Compound	Symmetry	System	Theory	Remark	Full width at half maximum of the emission band at 0 K for electron capture at charge 0 [eV]	PL band width W(0 K) for hole capture by the -1 state [eV]
β-Si3N4	P63/m	Pt on Si's site, net spin 0 μB at charge 0 and 1 μB at charge -1	DFT (r2SCAN)	a lower electronic state was found; such values missed their lab check	0.43	0.43